Simulation summary

* CsSrBiBr$_6$ [P312, No. 149]: r2SCAN+rVV10 energy of formation -1.61 eV per atom
* PdAu3Zn [P-1]: r2SCAN energy of formation -0.20 eV per atom
* C$_{34}$H$_{26}$ [P$\bar{1}$, No. 2]: r2SCAN+rVV10 energy of formation 0.02 eV per atom
* Cu2FeO4 [I41/amd]: r2SCAN+U energy of formation -1.04 eV per atom
* Na2Cu4S3 [C2/m]: r2SCAN energy of formation -0.62 eV per atom
* Pd$_5$Bi$_4$ [C2/m, No. 12]: r2SCAN energy of formation -0.21 eV per atom
* BaGa$_2$Sb$_2$ [R$\bar{3}$m, No. 166]: r2SCAN+rVV10 energy of formation -0.60 eV per atom
* calcium sulphite [P2$_1$/m, No. 11]: r2SCAN energy of formation -2.30 eV per atom [measured: CaSO3 (phase not stated): formation enthalpy -1159.4 kJ/mol (298 K)]
* C$_{17}$H$_{13}$F$_3$O$_2$S [P$\bar{1}$, No. 2]: r2SCAN+rVV10 energy of formation -0.31 eV per atom
* Ba3Cd2Sb4 [C2/m]: r2SCAN+rVV10 energy of formation -0.96 eV per atom
* Ca2Pd2Ga [C2/c]: r2SCAN energy of formation -0.80 eV per atom
* K$_4$Cu$_8$Te$_{11}$ [C2/m, No. 12]: r2SCAN+rVV10 energy of formation -0.43 eV per atom
* Y$_2$PdCu$_3$Ge$_4$ [P$\bar{4}$m2, No. 115]: r2SCAN energy of formation -0.57 eV per atom
* LaCuAu$_4$In$_2$ [R$\bar{3}$m, No. 166]: r2SCAN energy of formation -0.45 eV per atom
* BaCu$_2$Au$_3$ [P6/mmm, No. 191]: r2SCAN energy of formation -0.36 eV per atom
* NaBaUCl$_6$ [P$\bar{3}$1c, No. 163]: r2SCAN+U energy of formation -2.41 eV per atom